Computed values

| formula | symmetry | system | method | remark | result |
|---|---|---|---|---|---|
| gallium phosphide GaP | F-43m | P primary knock-on atom (PKA), bonded to 4 Ga, 144-atom cell at 0 K, kicked along [-0.08 -1 -0.75], 33° from pointing at a bonded neighbour, on a line that passes 0.6 Å from the P atom 3.8 Å ahead, one trajectory after a recoil of 20.6 eV | r2SCAN molecular dynamics | - | distance of the struck atom from its site (at 4 fs) 0.45 Å; distance of the struck atom from its site (at 5.03 fs) 0.56 Å; distance of the struck atom from its site (at 8.32 fs) 0.89 Å; distance of the struck atom from its site (at 12.14 fs) 1.21 Å; distance of the struck atom from its site (at 17.69 fs) 1.60 Å; distance of the struck atom from its site (at 26.01 fs) 2.17 Å |
| Si2N2O | - | Si primary knock-on atom (PKA), sinoite structure, axes c < b < a, bonded to 3 N and 1 O, 200-atom cell at 0 K, kicked along [0.4 -1 0.14], 32° from pointing at a bonded neighbour, on a line that passes 0.5 Å from the Si atom 3.0 Å ahead, one trajectory after a recoil of 56.3 eV | r2SCAN molecular dynamics | - | distance of the struck atom from its site (at 413.24 fs) 1.22 Å |
| indium gallium zinc oxide InGaZnO4 | - | O primary knock-on atom (PKA), layered, Ga/Zn-ordered structure, axes b < a < c, bonded to 2 Ga and 2 Zn, 182-atom cell at 0 K, kicked about 3° off [010], 33° from pointing at a bonded neighbour, on a line that passes 0.2 Å from the O atom 3.3 Å ahead, one trajectory after a recoil of 17.2 eV | r2SCAN molecular dynamics | may be off, as a trajectory didn't conserve energy well | distance of the struck atom from its site (at 3.12 fs) 0.44 Å; distance of the struck atom from its site (at 3.91 fs) 0.55 Å; distance of the struck atom from its site (at 5.5 fs) 0.75 Å; distance of the struck atom from its site (at 9.03 fs) 1.10 Å; distance of the struck atom from its site (at 13.18 fs) 1.44 Å; distance of the struck atom from its site (at 18.38 fs) 1.86 Å |
| aluminum antimonide AlSb | F-43m | Al primary knock-on atom (PKA), bonded to 4 Sb, 144-atom cell at 0 K, kicked along [-1 0.15 0.55], 46° from pointing at a bonded neighbour, on a line that passes 1.2 Å from the Sb atom 5.0 Å ahead, one trajectory after a recoil of 20.6 eV | r2SCAN molecular dynamics | - | distance of the struck atom from its site (at 3.72 fs) 0.45 Å; distance of the struck atom from its site (at 5.62 fs) 0.67 Å; distance of the struck atom from its site (at 7.56 fs) 0.90 Å; distance of the struck atom from its site (at 10.59 fs) 1.23 Å; distance of the struck atom from its site (at 15.88 fs) 1.78 Å; distance of the struck atom from its site (at 24.41 fs) 2.65 Å |